DFT results

LDA run on SnGeSi4N8 in Pm, neutral Ge-on-Si antisite (site 2 of 4), 28-atom cell finished: calculated widest gap near the Fermi level = 2.633 eV, calculated gap between filled and empty levels = 2.633 eV
HSE06 run on GaAlAs2 in P3m1, Sn substituting for Ga (site 3 of 3), 1 in 9 (remark: doubtful: the moment doesn't fit the electron count, so bands are partly filled on this k-mesh) finished: calculated widest gap near the Fermi level = 1.221 eV, calculated gap between filled and empty levels = 0.000 eV, net spin moment of the cell = 0.500 μB, largest spin moment on one atom = 0.051 μB